First-principles data

| crystal | symmetry | system | theory | result |
|---|---|---|---|---|
| tetragonal TiAu₄ | I4/m | - | WC | N(E) within ~0.4 eV of E_F 0.765 states/eV per atom |
| trigonal TaNb₃Co₈ | P3m1 | - | DFT-PBEsol | N(E) within ~0.4 eV of E_F 1.448 states/eV per atom; spin polarisation near the Fermi level -5.41 %; largest local spin magnetic moment μ_spin 0.452 μ_B |
| NpB2 | P6/mmm | neutral Np vacancy, 24-atom cell | DFT-HSE06 | N(E) within ~0.4 eV of E_F 0.455 states/eV per atom; spin polarisation near the Fermi level 5.93 %; net magnetic moment of the simulation cell (spin only) 1.338 μ_B; largest local spin magnetic moment μ_spin 2.886 μ_B |
| hexagonal TaW₃S₂Se₆ | P-6m2 | neutral S_Se (site 2 of 3), 48-atom simulation cell | DFT-r2SCAN | N(E) within ~0.4 eV of E_F 0.171 states/eV per atom |
| ZrTa5Al2C4 | P-3m1 | Hf substituting for Ta (site 3 of 3), 1 in 20 | HISS | N(E) within ~0.4 eV of E_F 0.221 states/eV per atom |
| Sr2MgIn3Al4 | P-4m2 | Cd substituting for Al (site 1 of 3), 1 in 16 | rVV10 | N(E) within ~0.4 eV of E_F 0.295 states/eV per atom |
| YZrN2 | P4/mmm | neutral Zr-on-Y antisite, 32-atom cell | TPSS | N(E) within ~0.4 eV of E_F 0.253 states/eV per atom |
| tetragonal Ti₂NbSn | P4₂/mmc | - | DFT-r2SCAN | N(E) within ~0.4 eV of E_F 1.317 states/eV per atom |
| ScNi4Au | F-43m | - | optB86b-vdW | N(E) within ~0.4 eV of E_F 1.101 states/eV per atom |
| Hf3Ge2 | P4/mbm | Sb substituting for Hf (4-fold site), 1 in 18 | DFT-PBEsol | N(E) within ~0.4 eV of E_F 0.566 states/eV per atom |
| TaAl7 | Fm-3m | neutral Al-on-Ta antisite, 64-atom cell | HSEsol | N(E) within ~0.4 eV of E_F 0.466 states/eV per atom |
| tetragonal La₂CuZn₄Ga₃ | P-4m2 | neutral V_Ga (4-fold site), 30-atom simulation cell | DFT-PBEsol | N(E) within ~0.4 eV of E_F 0.520 states/eV per atom |
| D019 Ti3Sn | P63/mmc | - | vdW-DF3-opt1 | N(E) within ~0.4 eV of E_F 1.257 states/eV per atom |
| Pt5SnSb | P4/mmm | Pb substituting for Sb, 1 in 4 | r2SCAN-L | N(E) within ~0.4 eV of E_F 0.362 states/eV per atom |
| cubic ZnAl₅S₈ | F-43m | P_S (next to 3 Al and 1 Zn), substitution level 1/32 | DFT-r2SCAN | N(E) within ~0.4 eV of E_F 0.142 states/eV per atom |
| α-Sr2VO4 | I4/mmm | - | OFR2 | N(E) within ~0.4 eV of E_F 0.280 states/eV per atom; spin polarisation near the Fermi level 85.59 %; largest local spin magnetic moment μ_spin 0.878 μ_B |
| Mg2Zr4In9Pb | P1 | far pair | optB88-vdW | N(E) within ~0.4 eV of E_F 0.487 states/eV per atom |
| orthorhombic Nb₄WCr₃N₄ | Amm2 | neutral V_Nb (site 2 of 3), 24-atom simulation cell | DFT-HSE06 | N(E) within ~0.4 eV of E_F 0.281 states/eV per atom |
| MgLa2Rh4Si3 | P-4m2 | neutral Rh-on-Si antisite (5-fold site), 30-atom cell | DFT-PBEsol | N(E) within ~0.4 eV of E_F 0.553 states/eV per atom |
| CoRhNi4Al8 | P2/m | - | r2SCAN-L | N(E) within ~0.4 eV of E_F 0.256 states/eV per atom |
| tetragonal Zr₄Zn₃Al | P4/mmm | neutral Al_Zn (site 1 of 2), 32-atom simulation cell | DFT-HSE06 | N(E) within ~0.4 eV of E_F 0.536 states/eV per atom |
| cubic ZrCo₄Pd | F-43m | - | r2SCAN+rVV10 | N(E) within ~0.4 eV of E_F 1.017 states/eV per atom; spin polarisation near the Fermi level -63.38 %; largest local spin magnetic moment μ_spin 1.810 μ_B |
| monoclinic V₅S₈ | C2/m | Fe_V (site 1 of 3), substitution level 1/10 | DFT-PBEsol | N(E) within ~0.4 eV of E_F 0.665 states/eV per atom; spin polarisation near the Fermi level 9.90 %; net magnetic moment of the simulation cell (spin only) 1.525 μ_B; largest local spin magnetic moment μ_spin 1.274 μ_B |
| orthorhombic Ba₂Au₃CuAs₄ | C222 | - | DFT-PBEsol | N(E) within ~0.4 eV of E_F 0.355 states/eV per atom |